Calculated properties

PBEsol ΔSCF on r²SCAN+rVV10 geometries run on bare TiN(111), ending in Ti, surface Ti atom (bonded to 3 N, and to O of the adsorbate; level with the adsorbate-free surface's top heavy atom; one of 6 alike) beside reacted RuO4 (split into Ru (on Ti) and 4 × O (on Ti)), coverage 1.08 per nm² (remark: its lab check passed, but had no case like this; other products may be lower) finished: titanium 2p3/2 core-electron binding energy shift (ΔCEBE) from the same level in the substrate = -0.31 eV
HSE06 ΔSCF on r²SCAN+rVV10 geometries run on chlorinated rutile TiO2(110), with 2.6 terminal Cl and 2.6 bridging Cl per nm², surface Ti atom (bonded to 5 O, and to F of the adsorbate; 2.4 Å below the adsorbate-free surface's top heavy atom) beside reacted F2 (split into 2 × F (on Ti)), adsorbate coverage of 0.87 per nm² (remark: its lab check passed, but had no case like this; the substrate's Ti line converged slowly; other products may be lower; less sure for a transition metal in a compound) finished: titanium 2p3/2 core-electron binding energy shift (ΔCEBE) from the same level in the substrate = -0.16 eV